Simulation summary

rutile (titanium dioxide), magnesium on the titanium site complexed with magnesium on the titanium site, charge -1, spin 1/2, about C1 symmetry, nucleus: Ti with 6 O at 1.80 to 2.16 Å, 2.16 Å from the atom with the most spin | HSE (remark: this charge is never the stable one) | isotropic HFCC of titanium-47 1.29 MHz | ⁴⁷Ti anisotropic hyperfine coupling b (A∥ = a + 2b) -0.05 MHz | ⁴⁷Ti quadrupolar coupling constant -43.6 MHz | quadrupolar asymmetry parameter η_Q 0.31 | spin density integrated over the atom's Voronoi cell -0.006 electrons | N_p↑ − N_p↓ in the atom's PAW sphere -0.001 electrons